Formula  Case  Theory  Remark  Result
amorphous 2:1:3 indium-gallium-zinc oxide  O atom (bonded to 2 In and 1 Ga; 2.31 Å from the defect) at an O vacancy (charge +2; the missing O was bonded to 2 In, 1 Ga and 1 Zn; nearest metals In at 2.2 Å, Ga at 2.3 Å, In at 2.3 Å, Zn at 2.9 Å and Zn at 3.4 Å)  DFT (r2SCAN)  such values missed their lab check; a learned potential made the glass; includes a lasting rearrangement of the glass  electric quadrupole coupling constant C_Q of the O-17 nucleus 4.36 MHz; asymmetry ηQ of the quadrupole coupling tensor 0.52
a-Ga-Zn-O (cation ratio Ga:Zn = 1:2)  O atom (neighbours Zn at 1.94 Å (which has 4 O), Zn at 2.03 Å (4 O), Ga at 2.08 Å (5 O), Zn at 2.17 Å (4 O); 3.08 Å from the defect) at an O vacancy holding one H (charge +1; as H on metal; the missing O was bonded to 2 Ga and 2 Zn; nearest metals Ga at 1.7 Å, Zn at 2.5 Å, Zn at 2.7 Å, Zn at 3.4 Å and Ga at 3.6 Å)  DFT (r2SCAN)  such values missed their lab check; a learned potential made the glass; includes a lasting rearrangement of the glass  electric quadrupole coupling constant C_Q of the O-17 nucleus -1.63 MHz; asymmetry ηQ of the quadrupole coupling tensor 0.08
non-crystalline Ga2O3  O atom (bonded to 3 Ga; to 4 Ga without the defect; 1.72 Å from the defect) at an O vacancy (charge +2; the missing O was bonded to 3 Ga; nearest metals Ga at 2.1 Å, Ga at 2.1 Å, Ga at 2.3 Å, Ga at 2.7 Å and Ga at 3.1 Å)  LAK on r²SCAN geometries  such values missed their lab check; a learned potential made the glass  electric quadrupole coupling constant C_Q of the O-17 nucleus 5.07 MHz
amorphous InGaZnO4 with a low mass density of 5.24 g cm⁻³  O atom (bonded to 1 In and 2 Zn at 1.90 to 2.05 Å), defect-free, melt-quenched sample 2  r²SCAN with semicore states  such values missed their lab check; a learned potential made the glass; the sign means little, as η is near 1  electric quadrupole coupling constant C_Q of the O-17 nucleus -4.83 MHz
amorphous In-Ga-Zn oxide (In:Ga:Zn = 5:1:6)  O atom (bonded to 4 Zn; 3.12 Å from the defect) at interstitial H (charge +1; as a hydroxyl; nearest metals Zn at 2.6 Å, Zn at 2.6 Å, In at 2.6 Å, Zn at 2.8 Å and Zn at 2.8 Å)  HSE06 on r²SCAN geometries  such values missed their lab check; a learned potential made the glass; includes a lasting rearrangement of the glass  electric quadrupole coupling constant C_Q of the O-17 nucleus -3.92 MHz
a-In-Ga-O (cation ratio In:Ga = 1:2)  O atom (bonded to 1 In and 2 Ga; 2.43 Å from the defect) at interstitial H (charge -1; as a hydroxyl; nearest metals Ga at 2.3 Å, Ga at 2.5 Å, In at 2.7 Å, Ga at 2.9 Å and In at 3.1 Å)  LAK on r²SCAN geometries  such values missed their lab check; a learned potential made the glass; metals trap two of the electrons, and in HSE06 such forms are almost never as stable as charge +1  electric quadrupole coupling constant C_Q of the O-17 nucleus 4.42 MHz
amorphous 2:2:1 indium-gallium-zinc oxide  O atom (bonded to 2 Ga and 2 Zn; 3.06 Å from the defect) at interstitial H (charge -1; as a hydroxyl; nearest metals Zn at 2.3 Å, Zn at 2.4 Å, Ga at 2.7 Å, Zn at 2.7 Å and Ga at 2.7 Å)  DFT (r2SCAN)  such values missed their lab check; a learned potential made the glass; the structure isn't a minimum in HSE06; metals trap two of the electrons, and in HSE06 such forms are almost never as stable as charge +1  electric quadrupole coupling constant C_Q of the O-17 nucleus -3.24 MHz; asymmetry ηQ of the quadrupole coupling tensor 0.66
amorphous In-Ga-Zn oxide (In:Ga:Zn = 3:1:1)  O atom (bonded to 3 In and 1 Zn at 2.03 to 2.32 Å), defect-free, quenched sample 1  LAK on r²SCAN geometries  such values missed their lab check; a learned potential made the glass  electric quadrupole coupling constant C_Q of the O-17 nucleus -2.14 MHz
amorphous In-Ga oxide (In:Ga = 3:1)  O atom (bonded to 3 In and 1 Ga at 1.86 to 2.30 Å), defect-free, quenched sample 4  DFT (r2SCAN)  such values missed their lab check; a learned potential made the glass  electric quadrupole coupling constant C_Q of the O-17 nucleus -2.29 MHz; asymmetry ηQ of the quadrupole coupling tensor 0.20
amorphous 1:3:6 indium-gallium-zinc oxide  O atom (bonded to 2 Ga and 1 Zn at 1.77 to 1.91 Å), defect-free, melt-quenched sample 4  r²SCAN with semicore states  such values missed their lab check; a learned potential made the glass  electric quadrupole coupling constant C_Q of the O-17 nucleus 4.88 MHz
amorphous 3:1:2 indium-gallium-zinc oxide  O atom (bonded to 1 In and 2 Ga; 2.23 Å from the defect) at an O vacancy holding two H (charge +2; as one H on metal and a hydroxyl; the missing O was bonded to 4 In; nearest metals In at 2.0 Å, In at 2.2 Å, In at 2.3 Å, In at 2.5 Å and Ga at 3.5 Å)  LAK on r²SCAN geometries  such values missed their lab check; a learned potential made the glass; includes a lasting rearrangement of the glass  electric quadrupole coupling constant C_Q of the O-17 nucleus 3.45 MHz
amorphous In-Ga-Zn oxide (In:Ga:Zn = 1:3:2)  O atom (bonded to 3 Ga; 2.71 Å from the defect) at an O vacancy holding one H (charge -1; as H on metal; the missing O was bonded to 2 Ga and 1 Zn; nearest metals Zn at 1.2 Å, Ga at 1.8 Å, Ga at 2.2 Å, Zn at 3.1 Å and Zn at 3.6 Å)  HSE06 on r²SCAN geometries  such values missed their lab check; a learned potential made the glass; metals trap two of the electrons, and in HSE06 such forms are almost never as stable as charge +1; includes a lasting rearrangement of the glass  electric quadrupole coupling constant C_Q of the O-17 nucleus 5.79 MHz